DFT results

laitakarite (Bi4Se3) (space group No. 166), C_Se defect (3-fold site), 1 in 12 by r2SCAN+D3(BJ) => substitution energy 4.66 eV
MnB4 (010) surface (space group No. 58), 10.7 Å film by DFT (PBEsol) (remark: doubtful) => mean density of states in a window of roughly ±0.2 eV centred on EF 0.331 states/eV per atom, spin polarization around the Fermi energy 19.39 %
Zn2Hg2CdTe5 (space group No. 5) by AM05 (remark: doubtful: it includes the strain energy of another functional's geometry) => formation energy per atom -0.24 eV per atom
Mo3V (010) surface (space group No. 71), 4.4 Å film by r2SCAN+SOC => mean density of states in a window of roughly ±0.2 eV centred on EF 1.279 states/eV per atom
Al4NiIr2Ru (space group No. 99) by MACE-MPA-0 (machine-learned potential) => formation energy per atom -0.83 eV per atom
Nb4B2SnP (space group No. 187), neutral V_P defect, 32-atom cell by SOGGA => mean density of states in a window of roughly ±0.4 eV centred on EF 0.444 states/eV per atom
Ca2MgPd4Sb3 (space group P-4m2), Cd substituting for Ca, 1 in 8 by r2SCAN meta-GGA => substitution energy 2.68 eV
CoPtO2 (space group No. 166), Nb_Pt defect, 1 in 7 by HSE06 hybrid DFT (remark: doubtful: the average over energy may be far from the value at the Fermi level itself, and can even change the other way) => mean density of states in a window of roughly ±0.4 eV centred on EF 0.141 states/eV per atom
CoAu8 (space group I4/mmm) by EAM (force field) (remark: not the ground state) => V/N 16.3 Å³ per atom
AgSbSe3 (100) surface (space group No. 12), 20.4 Å film by DFT (PBEsol) => work function Φ 5.23 eV
BiSn3In (010) surface (space group No. 11), 8.0 Å film by r2SCAN meta-GGA (remark: doubtful: it includes the strain energy of another functional's geometry) => γ_surf 0.22 J m-2
Zn2IrMg (100) surface (space group No. 139), 3.8 Å film by r2SCAN meta-GGA => work function Φ 3.14 eV